V₂ReS₆ (Cm, #8) was studied in rVV10, where its density of electronic states g(E) within roughly 0.2 eV on either side of the Fermi level equals 0.467 states/eV per atom, its G_VRH equals 34.01 GPa, its VRH Young's modulus equals 84.93 GPa and its ν (Hill average) equals 0.249.
rutile-type tantalum(IV) oxide (under uniaxial strain of +1.5% in the [100] direction) was studied in PBEsol, where its density of electronic states g(E) within roughly 0.2 eV on either side of the Fermi level equals 0.395 states/eV per atom, its strain-induced change in total energy equals 1.202 meV/atom and its longitudinal stress in uniaxial tension (+) or compression (−) equals 2.357 GPa.
Within vdW-DF-C09, Sc₂Te (P-3m1, #164) is found to have a density of electronic states g(E) within roughly 0.2 eV on either side of the Fermi level of 1.107 states/eV per atom.
CoFe₂Si (Fm-3m, #225) was studied in LDA, where its density of electronic states g(E) within roughly 0.2 eV on either side of the Fermi level equals 1.308 states/eV per atom, its mean carrier speed at the Fermi energy equals 1.888 10⁵ m/s, its degree of spin polarisation around EF equals -47.01 % and its maximum local spin moment equals 1.618 μ_B.